{"formula": "amorphous indium-zinc oxide (2:1 In:Zn)", "case": "In atom (bonded to 5 O; 3.73 Å from the defect) at interstitial H (charge +1; as a hydroxyl; nearest metals In at 2.6 Å, In at 2.7 Å, In at 3.0 Å, In at 3.1 Å and In at 3.1 Å)", "xc": "HSE06 on r2SCAN geometries", "remark": "such values missed their lab check, which had only other elements; a learned potential made the glass; includes a lasting rearrangement of the glass", "quadrupole coupling C_Q of ¹¹⁵In [MHz]": 350}
{"formula": "amorphous indium-zinc oxide (5:1 In:Zn)", "case": "In atom (neighbours O at 2.04, 2.08, 2.32, 2.38 and 2.52 Å; H at 1.87 Å; nearest metal In at 3.09 Å; 1.87 Å from the defect) at interstitial H (charge -1; as H on metal; nearest metals In at 1.9 Å, In at 1.9 Å, In at 2.3 Å, In at 3.0 Å and Zn at 3.6 Å)", "xc": "LAK on r2SCAN geometries", "remark": "such values missed their lab check, which had only other elements; a learned potential made the glass; usually not the lowest form at this charge", "quadrupole coupling C_Q of ¹¹⁵In [MHz]": 280, "field-gradient asymmetry η": 0.21}